DFT results

Compound	System	Theory	Remark	Result
Al(hfac)(CH3)2 adsorbed on Al-terminated θ-CuAl2(001)	hfac: hexafluoroacetylacetonate	rev-vdW-DF2	this method missed its lab check	binding energy to the surface (negative if bound) -2.50 eV; reaction energy of formation from solid aluminum and the gases CH₄, H₂O, HF and H₂ 6.66 eV
H₂S adsorption on chlorinated monoclinic HfO₂(-111) bearing 2.3 μ1-Cl and 6.9 μ2-Cl per nm²	0.76 intact molecules per nm²	HSE06-D3//r2SCAN+rVV10	not checked against measurements	ΔE_ads (negative means binding) -0.32 eV
ZrCp(NMe2)3 adsorbed on Si(100)-(2×1), with one H on each dimer atom	0.85 intact molecules per nm²	HSE06-D3//r2SCAN+rVV10	not checked against measurements	ΔE_ads (negative means binding) -0.82 eV
BH₃ adsorbate on a bare germanium (100) substrate, p(2×2) buckled-dimer surface	0.78 intact molecules per nm²	RPBE-D3//r2SCAN+rVV10	the same calculation in r2SCAN+rVV10 missed its lab check; counts from the monomer, though the vapour can be largely dimers	ΔE_ads (negative means binding) -1.09 eV
Rh(211) with adsorbed SiCl₄	-	RPBE//rev-vdW-DF2	the same calculation in rev-vdW-DF2 missed its lab check	binding energy to the surface (negative if bound) 0.25 eV; ΔEf (vs. HCl(g), SiH₄(g), H₂(g)) -2.50 eV
SiMe2(NMe2)2 adsorbed on hydroxylated α-Al2O3(0001), with 15.3 bridging OH per nm²	0.73 intact molecules per nm²	r2SCAN+rVV10	not checked against measurements	ΔE_ads (negative means binding) -0.83 eV
SiClF3 adsorbed on Si-terminated ZrSi2(021) (axes c < a < b)	-	rev-vdW-DF2	this method missed its lab check	binding energy to the surface (negative if bound) -0.25 eV; formation energy relative to HF(g), SiH₄(g), HCl(g) and H₂(g) -4.88 eV
Mo(CO)₆ on the (100)-(2×1) face of diamond with one H per dimer atom	0.99 intact molecules per nm²	HSE06-D3//r2SCAN+rVV10	not checked against measurements	ΔE_ads (negative means binding) -0.42 eV
SiMe3(OH) adsorbed on hydroxylated monoclinic ZrO2(-111), with 4.5 bridging OH per nm²	coverage 0.75 per nm², intact	r2SCAN+rVV10	not checked against measurements; at best metastable, as a reacted form is lower in r2SCAN+rVV10; a bond of the surface opens	ΔE_ads (negative means binding) -1.48 eV
adsorbed SiI₂ on Si-terminated NbSi₂(10-12)	-	rev-vdW-DF2	this method missed its lab check; the surface itself rearranges; some starts fell apart, so it may be short-lived	binding energy to the surface (negative if bound) -2.43 eV; ΔEf (vs. HI(g), SiH₄(g), H₂(g)) -2.51 eV
Ir(211) with adsorbed NHNH	-	rev-vdW-DF2	this method missed its lab check	binding energy to the surface (negative if bound) -3.04 eV; formation energy with NH₃(g) and H₂(g) as reference states 0.21 eV
Si₂Cl₆ on AlN(0001), top Al atoms three-quarters NH₂-terminated and one-quarter NH₃-terminated	1.00 intact molecules per nm²	HSE06-D3//r2SCAN+rVV10	not checked against measurements; the slab has an unscreened polarization field; at best metastable, as a reacted form is lower in r2SCAN+rVV10	ΔE_ads (negative means binding) -0.63 eV
H₂O adspecies on the Si termination of C54 TiSi₂(111)	-	RPBE//rev-vdW-DF2	the same calculation in rev-vdW-DF2 missed its lab check	binding energy to the surface (negative if bound) 0.05 eV
AlCl₃ on α-quartz SiO₂(0001) with a surface F density of 9.7 nm⁻²	0.70 intact molecules per nm²	CCSD(T)-corrected RPA+rSE//r2SCAN+rVV10	not checked against measurements; counts from the monomer, though the vapour can be largely dimers	ΔE_ads (negative means binding) -0.60 eV
SiH₃N(CH₃)₂_ad on the mixed Ni–Si termination of NiSi(111) already covered by Si adatoms at an areal density of 2.6 nm⁻²	in-plane cell area 1.16 nm²	r2SCAN+rVV10//rev-vdW-DF2	the same calculation in rev-vdW-DF2 missed its lab check on clean surfaces	binding energy to the surface (negative if bound) -1.01 eV
cyclo[CH(SiI₃)CHCHCHCH](ads) on Mo₃Si(110), Si-terminated	-	r2SCAN+rVV10//rev-vdW-DF2	the same calculation in rev-vdW-DF2 missed its lab check	binding energy to the surface (negative if bound) -2.31 eV; formation energy relative to HI(g), SiH₄(g), CH₄(g) and H₂(g) 2.18 eV
PhSH adsorbed on amorphous Si2N2O with 1.7 NH2, 3.4 OH and 3.4 NH per nm²	0.85 intact molecules per nm²	r2SCAN+rVV10	not checked against measurements; one small patch, and a learned potential made the glass; the surface is metastable, as it has a lower form	ΔE_ads (negative means binding) -0.76 eV
RuO₄ adsorbed on the hydroxylated anatase TiO₂ (001) surface (4.7 terminal OH nm⁻²)	0.78 intact molecules per nm²	ωB97M-V//r2SCAN+rVV10	not checked against measurements; the real surface's reconstruction is left out	ΔE_ads (negative means binding) -0.50 eV
Ru(C2H5)Cp(CO)2 adsorbed on Ru(0001)	-	optB88-vdW//rev-vdW-DF2	the same calculation in rev-vdW-DF2 missed its lab check	binding energy to the surface (negative if bound) -2.64 eV; energy of formation from Ru(s), CH₄(g), H₂O(g) and H₂(g) 8.30 eV
H₂ adsorption complex on clean Ti(0001)	0.84 intact molecules per nm²	RPBE	the same calculation in r2SCAN+rVV10 missed its lab check; the slab's magnetism is unchecked; at best metastable, as a reacted form is lower in r2SCAN+rVV10	ΔE_ads (negative means binding) -0.04 eV
RuO4 adsorbed on Al-terminated RuAl(100) precovered with 4.7 C2H5 per nm²	1.07 nm² cell	rev-vdW-DF2	this method missed its lab check on clean surfaces; the layer rearranges into a higher form than its reference, and a lower one may exist	binding energy to the surface (negative if bound) -6.21 eV
Me2NNH2 adsorbed on bare Cu(111)	coverage 1.14 per nm², intact	rev-vdW-DF2	the same calculation in r2SCAN+rVV10 missed its lab check	ΔE_ads (negative means binding) -0.91 eV
EtOH adsorbed on bare amorphous InGaZnO4	0.86 intact molecules per nm²	HSE06-D3//r2SCAN+rVV10	not checked against measurements; one small patch, and a learned potential made the glass	ΔE_ads (negative means binding) -1.65 eV
TiF₄ adsorption complex on clean Co(0001)	1.19 intact molecules per nm²	rev-vdW-DF2	the same calculation in r2SCAN+rVV10 missed its lab check	ΔE_ads (negative means binding) -0.37 eV